{"formula": "triclinic C₃₉H₃₁NO₄S", "sg": "P1, No. 1", "xc": "r2SCAN+rVV10 shifted to the HSE06 gap", "refractive index at 589 nm for light polarized nearly perpendicular to the ab plane": 1.71, "refractive index at 589 nm in a direction 7° from the a axis": 1.92, "refractive index at 589 nm for light polarized at 11° to b": 2.04}
{"formula": "monoclinic NaP₄N₇", "sg": "C2/c, No. 15", "xc": "r2SCAN shifted to the HSE06 gap", "refractive index at 589 nm in a direction 14° from the a axis": 1.96, "principal refractive index at 589 nm (axis inclined 27° to c)": 1.99, "b-axis refractive index at 589 nm": 2.00}
{"formula": "monoclinic CdPSe₂S", "sg": "C2/m, No. 12", "xc": "r2SCAN+rVV10 shifted to the HSE06 gap", "index of refraction at 589 nm for light polarized perpendicular to the ab-plane": 2.53, "refractive index at 589 nm for light polarized along a": 2.87, "b-axis refractive index at 589 nm": 2.92}
{"formula": "monoclinic K₃VMo₃O₁₃·2H₂O", "sg": "C2/m, No. 12", "xc": "r2SCAN shifted to the HSE06 gap", "b-axis refractive index at 589 nm": 1.97, "589 nm index of refraction with vibration direction approximately normal to (100)": 1.99, "principal refractive index at 589 nm (axis inclined 4° to c)": 2.00}
{"formula": "trigonal Cs₃RbCd₂Cl₈", "sg": "P3̄m1, No. 164", "xc": "r2SCAN+rVV10 shifted to the HSE06 gap", "refractive index for 589 nm light polarised normal to the c axis": 1.62, "nc(589 nm)": 1.67}
{"formula": "monoclinic C₂₆H₃₀O₁₉", "sg": "C2, No. 5", "xc": "r2SCAN+rVV10 shifted to the HSE06 gap", "refractive index at 589 nm in a direction 25° from the a axis": 1.55, "b-axis refractive index at 589 nm": 1.88, "principal refractive index at 589 nm (axis inclined 32° to c)": 1.91}
{"formula": "monoclinic Cs₃GeAsSe₅", "sg": "P2₁/c, No. 14", "xc": "r2SCAN+rVV10 shifted to the HSE06 gap", "refractive index at 589 nm in a direction 4° from the a axis": 2.29, "b-axis refractive index at 589 nm": 2.51, "refractive index at 589 nm for light polarized nearly perpendicular to the ab plane": 2.54}
{"formula": "tetragonal Cs₂TeBr₂F₄", "sg": "I4/mmm, No. 139", "xc": "r2SCAN+rVV10 shifted to the HSE06 gap", "refractive index for 589 nm light polarised normal to the c axis": 1.64, "nc(589 nm)": 2.33}
{"formula": "orthorhombic CaLaON", "sg": "Pbcm, No. 57", "xc": "r2SCAN shifted to the HSE06 gap", "refractive index at 589 nm for light polarized along a": 2.20, "b-axis refractive index at 589 nm": 2.49, "nc(589 nm)": 2.40}
{"formula": "monoclinic RbCuIrCl₆", "sg": "C2, No. 5", "xc": "r2SCAN+rVV10 shifted to the HSE06 gap", "nc(589 nm)": 1.84, "b-axis refractive index at 589 nm": 2.73, "refractive index at 589 nm for light polarized along a": 3.34}
{"formula": "triclinic Mn₂NbV₃O₁₂", "sg": "P1, No. 1", "xc": "r2SCAN+U shifted to the HSE06 gap", "refractive index at 589 nm for light polarized at 41° to b": 2.41, "principal refractive index at 589 nm (axis inclined 41° to c)": 2.45, "refractive index at 589 nm in a direction 27° from the a axis": 2.76}
{"formula": "monoclinic LiGe₂O₂(AsO₄)", "sg": "C2/c, No. 15", "xc": "r2SCAN shifted to the HSE06 gap", "b-axis refractive index at 589 nm": 1.85, "refractive index at 589 nm in a direction 27° from the a axis": 1.88, "principal refractive index at 589 nm (axis inclined 43° to c)": 2.00}